With PBEsol on rescaled r2SCAN geometries, we obtain for N diffusing interstitially in hexagonal VSi<sub>2</sub> (P6<sub>2</sub>22) (remark: not checked against measurements; by separate channels that join only at a higher energy) a migration barrier for diffusion within the (001) plane (without zero-point energy) of 0.54 eV and a migration barrier for diffusion within the (001) plane (with zero-point energy from r2SCAN) of 0.50 eV.

Calculations on the Ga–Cr complex (Ga<sub>Si</sub>–Cr<sub>i</sub>) in Si (charge 0, spin 5/2, about C3v symmetry, nucleus: Si with 4 Si at 2.32 to 2.42 Å and 1 Cr at 2.50 Å, 2.5 Å from the atom with the most spin, mean of 3 alike) with r2SCAN on HSE06 geometries yield a net spin on the atom (in its Voronoi cell) of 0.104 electrons.

Calculations on the N–N complex (N<sub>O</sub>–N<sub>O</sub>) in A-type La<sub>2</sub>O<sub>3</sub> (charge +3, spin 1/2, on the O site with 4 La at a mean 2.39 Å and the O site with 4 La at a mean 2.39 Å, about Ci symmetry, nucleus: La with 6 O at 2.34 to 2.64 Å and 1 N at 2.99 Å, 2.99 Å from the atom with the most spin, mean of 2 alike) with PBEsol on HSE06 geometries (remark: the isotropic part lacks core polarization) yield an isotropic ¹³⁹La hyperfine coupling a of -1.68 MHz and an axial ¹³⁹La hyperfine coupling b (A∥ = a + 2b) of -0.20 MHz.

With LAK on r2SCAN geometries, we obtain for heavily doped InGaZnO<sub>4</sub> (R3m) in which 1.4×10²¹ cerium atoms per cm³ replace 11.1% of the indium atoms (crystal with separate Ga and Zn layers, neutral dopants in a periodic supercell, undoped r2SCAN lattice parameters, without SOC) (remark: not checked against measurements; dopant states pin the Fermi level, so the carrier count is an estimate) a mean energy of the minority-spin Ce f level in the conduction band (above the valence band edge) of 5.16 eV, a bottom of the minority-spin Ce f level in the conduction band (above the valence band edge) of 4.96 eV, a top of the minority-spin Ce f level in the conduction band (above the valence band edge) of 5.58 eV, a filling of the minority-spin Ce f level in the conduction band of 0.0 % and a share on Ce of the minority-spin Ce f level in the conduction band of 87 %.

With r²SCAN, we obtain for a Zn atom (neighbours O at 1.86, 1.92, 1.98 and 1.99 Å; nearest metal Zn at 2.98 Å; 2.44 Å from the defect) at interstitial H (charge +1; as a hydroxyl; nearest metals Zn at 2.4 Å, Zn at 2.4 Å, Zn at 2.5 Å, Ga at 2.6 Å and Zn at 2.6 Å) in amorphous 1:3:6 indium-gallium-zinc oxide (remark: such values missed their lab check; a learned potential made the glass) a quadrupole coupling C_Q of ⁶⁷Zn of -20.0 MHz and a field-gradient asymmetry η of 0.49.

With HSE, we obtain for O_i near the SiO<sub>2</sub>/Si<sub>0.75</sub>Ge<sub>0.25</sub>(001) interface, Si<sub>0.75</sub>Ge<sub>0.25</sub> strained to Si (1.2 Å into the Si0.75Ge0.25 from interface 2, bonded to 2 Si at charge 0) (remark: one site in one model) a net spin moment (charge state 0) of 0.00 μB, a length of the O atom's shortest bond, to Si (charge state 0) of 1.596 Å and an intrinsic atomic orbital (IAO) charge of the O atom (charge state 0) of -0.92 e.

With optB86b-vdW on r2SCAN geometries, we obtain for substitutional Re in hexagonal Os (P6<sub>3</sub>/mmc) (remark: not checked against measurements) a solution energy (against bulk Re) of -0.35 eV.

With r²SCAN, we obtain for vanadium diffusing by the vacancy mechanism in hexagonal TaN (P-62m) (occupying the Ta lattice site, associated with a missing Ta atom) (remark: this method missed its lab check; may not be converged with the cell's size) an activation energy of diffusion at a fixed vacancy concentration of 3.94 eV.

With r²SCAN, we obtain for Ge diffusing by the vacancy mechanism in cubic ZrC (Fm-3m) (Zr sublattice, paired with V_Zr, rich limits at the elemental references or the onset of spontaneous vacancy formation, other compounds not considered) (remark: this method missed its lab check; a lower path may be missing; diffusion in real samples may be far faster) an activation energy of diffusion with equilibrium vacancies (Zr-rich) of 9.28 eV and an activation energy of diffusion with equilibrium vacancies (C-rich) of 8.14 eV.

With HSE, we obtain for a near-interface Ga dangling bond backed by three As, Al<sub>2</sub>O<sub>3</sub> on In<sub>0.5</sub>Ga<sub>0.5</sub>As(110) (1.2 Å into the In0.5Ga0.5As from interface 1, the upper (110) face of In0.5Ga0.5As against Al2O3, total charge +1, reaction: Ga-H + H in a bond of the channel → bare Ga + H2) (remark: one path at one site in one model; the bonds that change differ from those named; not checked against measurements) a reverse barrier of 1.26 eV.

Calculations on the aqueous cleavage of the Si-H bond of SiF3-H by F⁻ with NH4⁺ (extra explicit H2O: 3, etchant: 1 mol/L, preassociated, mechanism: associative) with LC-ωPBE-D3(BJ)/SMD//B3LYP-D4 (remark: this method missed its lab check; no saddle was found, so a constrained structure stands in for it; in ωB97M-V/SMD it lies below a neighboring minimum, so is no barrier from that side) yield a Gibbs energy of the first transition state relative to the separated reactants (Si-F forms, 25 °C) of 28.6 kJ/mol.

With r²SCAN, we obtain for mode I cleavage on (0001) in hexagonal ZnO (P6<sub>3</sub>mc) (wurtzite structure, stepped cleavage in a 6.48 × 6.48 Å surface cell at 60°) (remark: not checked against measurements; may depend on the slab's thickness) a relaxed work of separation (both faces together, for the lowest structure found in r2SCAN) of 3.09 J/m².

With r2SCAN+rVV10, we obtain for the etch step (*N)2(*NH)Si(OH) + HF(g) + H2O(g) → (*N)2SiF(OH)···*NH2 + H2O(g) (HF adding across the Si-N back bond (to *NH), with H2O as the proton's relay) on β-Si<sub>3</sub>N<sub>4</sub>(0001) surface with 6.0 NH<sub>2</sub> groups and 6.0 NH groups per nm² (in-plane cell area of 1.50 nm²) (remark: a proton is already shared or passed in the adsorbed state) a zero-point correction to the activation barrier (from the adsorbed state) of -0.07 eV and a zero-point correction to the co-adsorption energy of both molecules before reaction of 0.14 eV.

With r2SCAN+rVV10 on rescaled PBEsol geometries, we obtain for the In impurity on the (111) surface of cubic Co (Fm-3m) (In dopant occupying a surface Co lattice site in the middle of the terrace, one dopant per 7.3 Å step length, non-reconstructed (332) vicinal slab, 11.3 Å terraces, close-packed B-step with a triangular microfacet) a magnetic moment of In of 0.1 μB.

With r2SCAN+rVV10, we obtain for layered hexagonal ZnS alloyed with Ca (8.33% of the cation sublattice), flat layers imposed (zero stress, one Zn<sub>44</sub>Ca<sub>4</sub>S<sub>48</sub> special quasirandom structure (SQS)) a volume per cation site of 40.20 Å³ and a c/a ratio of 1.453.

With PBEsol on rescaled r2SCAN geometries, we obtain for cleavage along a (100) plane doped with Ir at Ti sites in cubic TiN (Fm-3m) (1 Ir per 4 primitive 2D cells (2.79 nm⁻²), neutral cell, cleavage plane between layers 2.12 Å apart, both faces expose Ti and N) (remark: not checked against measurements; may be of another magnetic state; may depend on the slab's thickness) a change in the relaxed work of separation per Ir atom (its segregation energy from the crystal to the new surface, negative if it embrittles) of -1.15 eV, a relative change in the relaxed work of separation (from the pure crystal's) of -17.5 % and a relaxed work of separation (both faces together) of 2.46 J/m².